Calculated properties

DFT (PBEsol) gives LiLaCoCu intermetallic [#5] a computed band gap of 0.00 eV.

DFT (LDA) predicts that Mg2ZnCd2O5 [Imm2] has a computed band gap of 0.55 eV.

DFT (LDA) gives MnIrCu₂ intermetallic [#139] a computed band gap of 0.00 eV.

DD-RSH-CAM predicts that Fr₂Li₃I₄Br [#12] has a computed band gap of 6.30 eV.

GW (G0W0 from PBE) gives ScAlTa₂O₈ (scandium aluminum tantalum oxide) [#65] a computed band gap of 3.98 eV.

DFT (LDA) predicts that D022-TiGa₃ has a computed band gap of 0.00 eV. In experiments on it, the band gap is 0 eV (tetragonal, a metal, no gap).

HSE12s gives SrCaBiI [R3m] a computed band gap of 1.59 eV.

hybrid DFT (HSE06) gives CaNiSi3 [I4mm] a computed band gap of 0.00 eV.

hybrid DFT (HSE06) gives Fr₂CuAgO₄ (francium copper silver oxide) [#38] (+1% [100] uniaxial strain) a computed band gap of 2.84 eV.

SCAN0 predicts that Al5P3As2 [R3m] (+1.2% biaxial strain in the (0001) plane) has a computed band gap of 2.97 eV.

optB86b-vdW predicts that 3R-WS₂ [#160] has a computed band gap of 1.03 eV. In the lab, it shows an optical gap of 2.07 eV (3R).

HSE03 gives ScAu₄Zn intermetallic [#2] a computed band gap of 0.00 eV.

r²SCAN+SOC predicts that LaInO₃ (lanthanum indium oxide) [#194] (-2% [112̄0] uniaxial strain) has a computed band gap of 2.70 eV.

HSE12s predicts that Nb₄Co₃Ir₅ intermetallic [#10] has a computed band gap of 0.00 eV.

GW (G0W0 from PBE) gives InAu2AsS4 [P1] a computed band gap of 1.73 eV.

PBEsol+DMFT predicts that Zr₂Ta₂CoIrSi₄ [#21] has a computed band gap of 0.00 eV.

LAK predicts that Li₂Nb₂Se₃S [#156] (-3% [112̄0] uniaxial strain) has a computed band gap of 0.88 eV.

DFT (r2SCAN) gives CaLaAuCu intermetallic [#156] a computed band gap of 0.00 eV.

DFT (PBEsol) predicts that MgYNO [#123] has a computed band gap of 0.97 eV.

DFT (r2SCAN) predicts that VGa₂F₄ (vanadium gallium fluoride) [#139] has a computed band gap of 0.00 eV.

hybrid DFT (HSE06) predicts that RbNiSe₂ (rubidium nickel selenide) [#119] has a computed band gap of 0.00 eV.

hybrid DFT (HSE06) gives stannite-type Cu₂CdSnTe₄ (under uniaxial strain of +2.25% in the [100] direction, other dimensions fixed) a computed band gap of 0.65 eV.

SCAN0 predicts that Ge2N2O [Imm2] has a computed band gap of 5.14 eV.

HSEsol+SOC gives La₂YO₃ (lanthanum yttrium oxide) [#164] a computed band gap of 0.00 eV.

hybrid DFT (HSE06) gives ScTaO₄ (scandium tantalum oxide) [#15] (-3.6% biaxial (001) strain at constant perpendicular cell length) a computed band gap of 5.46 eV.

hybrid DFT (HSE06) predicts that GeSi₂ [#164] (under biaxial strain of +1% in the (0001) plane) has a computed band gap of 1.07 eV.

optB88-vdW predicts that Hg₂Zn₆S₅Se₃ [#156] (remark: doubtful: the gap is so narrow that the bands may be crossed or inverted) has a computed band gap of 0.14 eV.

hybrid DFT (HSE06) gives Al₅As₃Sb₂ [#160] (lattice fixed to that of Ga₅As₃Sb₂) a computed band gap of 1.37 eV.

mTASK gives Sc5AlN6 [Cmmm] a computed band gap of 1.14 eV.

HSE12 predicts that Sr₂LaTaO₆ (strontium lanthanum tantalum oxide) [#12] has a computed band gap of 5.59 eV.

DFT (r2SCAN) gives CuAl intermetallic [#123] a computed band gap of 0.00 eV. In experiments on CuAl (C2/m), the band gap is 0 eV (metallic, no gap).

DFT (r2SCAN) predicts that Cs₂PoI₆ [#87] (under biaxial strain of +3% in the (001) plane) has a computed band gap of 1.81 eV.